Simulation summary

PBEsol ΔSCF on r2SCAN+rVV10 geometries gives a surface Ni atom (bonded to 4 Si, and to Cl of the adsorbate; 0.1 Å above the adsorbate-free surface's top heavy atom) beside reacted BCl3 (split into BCl2 (on Ni and Si) and Cl (on Si)) on pristine NiSi(010) in the Pnma setting with b as the smallest lattice parameter (adsorbed at a surface density of 0.89 × 10¹⁴ per cm²) (remark: its lab check passed, but had no case like this; the thin slab distorts; the surface is metastable, as it has a lower form; other products may be lower) a ΔBE(Ni 2p3/2) vs. the substrate peak of -0.94 eV.